## hydroxylated α-cristobalite SiO2(101) (4.9 OH/nm², single silanols), etch step (*O)3SiF + CH3F(g) → (*O)2SiF2 + *OCH3 (CH3F breaking the Si-O back bond), 1.63 nm² cell
HSE06-D3(BJ)//r²SCAN+rVV10 results
remark: r2SCAN+rVV10 missed its lab check on barriers
activation energy Ea with respect to the adsorbed reactant state: 3.04 eV
transition state energy ETS referenced to the free reactants: 2.63 eV
reverse barrier: 2.35 eV

## silicon (100)-(2×1) with a single hydrogen on each dimer atom, etch step (*Ge)2(*SiH)SiH + H(g) → (*Ge)2SiH2 + *SiH• (H• breaking the Si-Si dimer bond; Ge in place of two of the site's Si neighbours), 1.18 nm² cell
r²SCAN+rVV10 results
remark: this method missed its lab check on barriers; no saddle was found; semilocal DFT tends to lower or remove radicals' barriers
energy barrier from the start of the reaction path: 0.00 eV